Computed values

AuInSiTe4 (No. 82) by DFT (r2SCAN) => formation energy -0.23 eV/atom
CaO2 (No. 139) by r2SCANh => volume 11.9 Å³/atom
Hf3C2Te (No. 194), spin-orbit: if heavy by the bands' velocities (r2SCAN, with PBEsol's spin-orbit correction) => r2SCAN plasma frequency 3.06 eV
NaSrCaGeN3 (No. 12) by DFT (r2SCAN) => volume 15.2 Å³/atom
Mn2V3F10 (C2/m), temperature: 300 by r2SCAN+U => r2SCAN+U BTE 4ph share of heat-carrying phonon scattering at T = 300 K 12.1 %, Λ50 (r2SCAN+U phonon BTE, 300 K) 12.2 nm
Mg2NiBeGe2 (No. 115), (112) surface, nonmagnetic calculation by DFT (r2SCAN) => surface energy σ 1.09 J/m²
CaMg2P2 (No. 164) by G0W0 with the Bethe-Salpeter equation (from r2SCAN) (remark: estimated for the indirect exciton, with the direct one at 3.38 eV) => calculated optical gap E_opt from G_0W_0 plus the Bethe-Salpeter equation 2.40 eV
K3GeBS5 (No. 2) by hybrid DFT (HSE06) => calculated smallest direct band-gap energy Eg,dir 3.71 eV
KMnTe2 (No. 119) by DFT (r2SCAN) => maximum on-site magnetic moment 4.15 Bohr magnetons, μ0M 0.35 T, absolute spin polarisation at the Fermi level 100 %, E(lowest non-FM order) − E(FM) 33 meV per magnetic atom
Bi2MoO6 (Aea2) by hybrid DFT (HSE06) => formation energy -1.54 eV/atom
1T-SnS2, wavelength: 662 by HSE06 with independent particles, at 662 nm => real part of the refractive index at 662 nm from HSE06 bands (provided the direct gap exceeds the photon energy) 2.76, Δn at 662 nm (HSE06 bands, for hν < direct Eg) 0.070
BiTe4 (No. 166) by rev-vdW-DF2 => ρ 7.20 g/cm³, energy above the convex hull of competing phases 67 meV atom⁻¹, electronic density of states at the Fermi level N(EF) 0.61 per eV per atom
Ag3Au3Ge10P12 (No. 5) by r2SCAN+rVV10 => lattice thermal conductivity along the most conductive direction at 300 K (BTE, r2SCAN) 0.58 W m⁻¹ K⁻¹
PdPtSe2 (No. 47) by vdW-DF-cx => formation energy -0.21 eV/atom
Pt4ZnSi3 (No. 31), (110) surface by DFT (PBEsol) => surface energy σ 1.66 J/m²
W5Si3Te3Se7S6 (No. 6), gap: HSE06, wavelength: 589, thickness: 500 by r2SCAN+rVV10 with independent particles and HSE06's gap, where absorption reaches 1 per μm => photon energy at which the absorption coefficient reaches 1 μm⁻¹ 1.85 eV
Sn(BF4)2 (No. 5) by r2SCAN, calibrated => tin-119 chemical isomer shift 4.68 mm/s
ZnBe7O8 (No. 156) by DFT (r2SCAN) => bulk modulus 211 GPa
Au3Ge5P6 (No. 217), temperature: 900, bands: hse06, carriers: electrons, doping: 19 by perturbation theory (r2SCAN) => ε_inf specified in the AMSET settings 20.6
Ca2Th3BAs3 (No. 193) by DFT (r2SCAN) => Young's modulus of elasticity 96 GPa
Fe12GaSi3 (No. 166) by r2SCAN+DMFT at 600 K with a fixed double counting, paramagnetic, from the conductivity under 0.5 eV => DMFT plasma energy from the partial conductivity sum rule with a cutoff of 0.5 eV 3.48 eV
AgCuB2Se4 (No. 82), temperature: 900, bands: hse06, carriers: electrons, doping: 19 by strained cells' stresses (r2SCAN) => longitudinal elastic constant cl (input to AMSET) 134 GPa
TlHg3Cd3SnAs3Se12 (No. 146) by hybrid DFT (HSE06) => calculated smallest direct band-gap energy Eg,dir 2.50 eV
CaDy2Ta2WN6 (Pnma), (011) surface by DFT (r2SCAN) => workfunction 2.96 eV